## tetragonal MgLaCoAl2 (P4/mmm, #123)
GGA-PBEsol results
remark: doubtful: the average over energy may be far from the value at the Fermi level itself, and can even change the other way
density of states within about 0.4 eV of the Fermi energy: 0.422 states/eV per atom

## tetragonal Y2BiO2 (I4/mmm, #139), point defect Cr(Bi), site fraction 1/5
GGA-PBEsol results
density of states within about 0.4 eV of the Fermi energy: 0.139 states/eV per atom
near-EF spin polarization: 31.91 %
net spin magnetization integrated over the cell: 4.145 Bohr magnetons
highest spin moment of any atom: 4.394 Bohr magnetons

## rhombohedral Sc3InC (R-3m, #166), point defect Tl(In), site fraction 1/7
r²SCAN results
remark: doubtful: the average over energy may be far from the value at the Fermi level itself, and can even change the other way
density of states within about 0.4 eV of the Fermi energy: 0.204 states/eV per atom

## Ca2Ir3RhP4 (C222), Te substituting for P (site 1 of 3), 1 in 12
r²SCAN results
density of states within about 0.4 eV of the Fermi energy: 0.443 states/eV per atom

## monoclinic Ca3Ta3WN7Cl (Cm, #8), middle pair
r2SCAN+SOC results
density of states within about 0.4 eV of the Fermi energy: 0.201 states/eV per atom

## hexagonal Hf5Ge3N (P63/mcm, #193)
optB88-vdW results
density of states within about 0.4 eV of the Fermi energy: 0.396 states/eV per atom

## tetragonal ZrTiPd2Cu2In2 (P-4m2, #115), point defect Hf(Zr), site fraction 1/4
r²SCAN results
density of states within about 0.4 eV of the Fermi energy: 0.438 states/eV per atom

## tetragonal Hf4ZrC2N3 (I4mm, #107), point defect C(N)⁰ (site 3 of 3), supercell of 50 atoms
r2SCAN+SOC results
density of states within about 0.4 eV of the Fermi energy: 0.234 states/eV per atom

## rhombohedral ZrTi3NbN5 (R3m, #160), point defect v(Nb)⁰, supercell of 40 atoms
HSE results
density of states within about 0.4 eV of the Fermi energy: 0.307 states/eV per atom

## tetragonal CaLa4Te5 (I4/m, #87), point defect P(Te) (next to 1 Ca and 5 La), site fraction 1/15
r²SCAN results
density of states within about 0.4 eV of the Fermi energy: 0.547 states/eV per atom

## L12 TaRh3 (Pm-3m)
optB88-vdW results
density of states within about 0.4 eV of the Fermi energy: 0.618 states/eV per atom

## tetragonal YScIn6 (P4/mmm, #123), point defect Ge(In) (next to 8 In and 4 Y), site fraction 1/24
r²SCAN results
density of states within about 0.4 eV of the Fermi energy: 0.402 states/eV per atom

## AuCu I
DFT-LDA results
density of states within about 0.4 eV of the Fermi energy: 0.304 states/eV per atom

## orthorhombic Nb3Mo2Ru (Cmmm, #65)
HSE results
density of states within about 0.4 eV of the Fermi energy: 0.444 states/eV per atom

## filled β-Mn-type Mo3Ni2N, point defect S(N), site fraction 1/4
r²SCAN results
density of states within about 0.4 eV of the Fermi energy: 0.649 states/eV per atom

## HfTa4CN3 (Cm)
r²SCAN results
density of states within about 0.4 eV of the Fermi energy: 0.359 states/eV per atom
alloy formation enthalpy from the I4/m parent compounds HfTa4N4 and HfTa4C4: 8.368 meV/atom

## trigonal V2CoNi2Si4 (P3m1, #156), point defect Au(Ni) (next to 2 Si and 6 V), site fraction 1/8
GGA-PBEsol results
density of states within about 0.4 eV of the Fermi energy: 0.636 states/eV per atom
net spin magnetization integrated over the cell: 0.000 Bohr magnetons
highest spin moment of any atom: 0.000 Bohr magnetons

## tetragonal TaPd9Sb2 (P4/mmm, #123), point defect Ta(Sb)⁰, supercell of 24 atoms
HSE results
density of states within about 0.4 eV of the Fermi energy: 0.395 states/eV per atom

## orthorhombic SrCaGaSi (Amm2, #38), point defect W(Ca), site fraction 1/7
HSEsol results
density of states within about 0.4 eV of the Fermi energy: 0.364 states/eV per atom

## CaIn2Bi (P4/mmm)
GGA-PBEsol results
density of states within about 0.4 eV of the Fermi energy: 0.452 states/eV per atom

## monoclinic Zr2Ta2WC5 (Cm, #8), point defect v(Zr)⁰ (site 1 of 2), supercell of 30 atoms
HSE results
density of states within about 0.4 eV of the Fermi energy: 0.169 states/eV per atom

## monoclinic Hf3Rh2NiInAl2 (Cm, #8), point defect v(Hf)⁰ (site 2 of 2), supercell of 27 atoms
r2SCAN+SOC results
density of states within about 0.4 eV of the Fermi energy: 0.553 states/eV per atom

## rhombohedral Zr2Nb3Fe (R-3m, #166), point defect Mo(Fe), site fraction 1/4
AM05 results
density of states within about 0.4 eV of the Fermi energy: 1.018 states/eV per atom

## trigonal TiWP2 (P-3m1, #164), point defect Zr(W), site fraction 1/9
GGA-PBEsol results
density of states within about 0.4 eV of the Fermi energy: 0.484 states/eV per atom